Simulation summary

Task: estimate the rev-vdW-DF2 result for the reaction Mo((CH3)3CNH)((CH3)3CN)(NH)* → Mo((CH3)3CN)(NH)* + (CH3)3CNH* on Mo/N-terminated β-Mo2N(001) (remark: the program warned about an electronic state).
Answer: Mo-N bond length in the transition state (breaking bond) 2.83 Å, imaginary frequency of the transition state (magnitude, rigid slab) 112 cm^-1, net Bader charge of the adsorbate at the transition state -1.18 e and ZPVE correction to the forward barrier height -0.04 eV